First-principles data

harmonic transition-state theory on optB88-vdW//rev-vdW-DF2 run on MoO(C₂H₅)Cl₃* → MoOCl₃* + C₂H₅* on Mo(110) (remark: the same calculation in rev-vdW-DF2 missed its lab check on barriers; only an estimate, as no saddle converged) finished: log₁₀ of the forward rate constant kf (s⁻¹) at 200 °C = 9.3, log₁₀ of the forward rate constant kf (s⁻¹) at 300 °C = 9.9, log₁₀ of the forward rate constant kf (s⁻¹) at 400 °C = 10.3, log10 of the reverse rate coefficient in s⁻¹ per surface site at 300 °C, for unit coverages of the reacting species = 0.9
harmonic transition-state theory on rev-vdW-DF2 run on cyclo[C(CHCH)CHCHCHCH]* + O* → cyclo[C(CHC)CHCHCHCH]* + OH* on Rh(111) (remark: this method missed its lab check on barriers) finished: log10 of the forward reaction rate per site in s⁻¹ at unit coverages and 200 °C = 0.7, log10 of the forward reaction rate per site in s⁻¹ at unit coverages and 300 °C = 3.0, log10 of the forward reaction rate per site in s⁻¹ at unit coverages and 400 °C = 4.5, log10 of the reverse rate coefficient in s⁻¹ per surface site at 300 °C, for unit coverages of the reacting species = 4.8
harmonic transition-state theory on rev-vdW-DF2 run on CF₂* → CF* + F* on Ru(0001) (remark: this method missed its lab check on barriers) finished: log₁₀ of the forward rate constant kf (s⁻¹) at 200 °C = 12.0, log₁₀ of the forward rate constant kf (s⁻¹) at 300 °C = 12.1, log₁₀ of the forward rate constant kf (s⁻¹) at 400 °C = 12.2, log10 of the reverse rate coefficient in s⁻¹ per surface site at 300 °C, for unit coverages of the reacting species = 0.4